According to r2SCAN+rVV10, a free-standing (100) film of 6 cation layers cut from body-centred tetragonal (P42/mnm) ZnO (indexed on a 5.5 × 5.5 × 3.3 Å cell, 2×1 cell, with 2 HF taken up on each face per 36 Å² cell) (remark: not checked against measurements) has an average bond length in cation layer 1 from the surface (averaged over both surfaces) of 1.955 Å, an average bond length in cation layer 2 from the surface (averaged over both surfaces) of 1.967 Å and an average bond length in cation layer 3 from the surface (averaged over both surfaces) of 1.966 Å.

At the r2SCAN+rVV10 level, a T-phase (P42/nmc) ZrO2 (001) film with 2 layers of metal ions and vacuum on both sides (indexed with a = 3.6 Å, b = 3.6 Å, c = 5.2 Å, coverage of 2 H2O per 26 Å² on each surface) (remark: not checked against measurements; it may have no barrier to the lower form; sensitive to the arrangement of H; only metastable) shows an avg. bond length (cation layer no. 1 from the higher-vacuum-level surface) of 2.185 Å and an avg. bond length (cation layer no. 2 from the higher-vacuum-level surface) of 2.170 Å.

According to r2SCAN+rVV10, a free-standing (11-20) film of 10 cation layers cut from wurtzite (P63mc) GaN (with 3 H2O taken up on each face per 29 Å² cell) (remark: not checked against measurements) has an average bond length in cation layer 1 from the surface (averaged over both surfaces) of 1.881 Å, an average bond length in cation layer 2 from the surface (averaged over both surfaces) of 1.920 Å, an average bond length in cation layer 3 from the surface (averaged over both surfaces) of 1.944 Å, an average bond length in cation layer 4 from the surface (averaged over both surfaces) of 1.949 Å and an average bond length in cation layer 5 from the surface (averaged over both surfaces) of 1.948 Å.

According to r2SCAN+rVV10, a free-standing (011) film of 8 cation layers cut from antipolar orthorhombic (Pbca) Hf0.5Zr0.5O2 (indexed on a 10.0 × 5.2 × 5.1 Å cell, Hf and Zr in alternate planes, with 6 H2O taken up on each face per 73 Å² cell) (remark: not checked against measurements; some molecules are loosely bound and turn easily; sensitive to the arrangement of H) has an avg. bond length (cation layer no. 1 from the higher-vacuum-level surface) of 2.124 Å, an avg. bond length (cation layer no. 2 from the higher-vacuum-level surface) of 2.141 Å, an avg. bond length (cation layer no. 3 from the higher-vacuum-level surface) of 2.140 Å, an avg. bond length (cation layer no. 4 from the higher-vacuum-level surface) of 2.142 Å, an avg. bond length (cation layer no. 5 from the higher-vacuum-level surface) of 2.142 Å and an avg. bond length (cation layer no. 6 from the higher-vacuum-level surface) of 2.141 Å.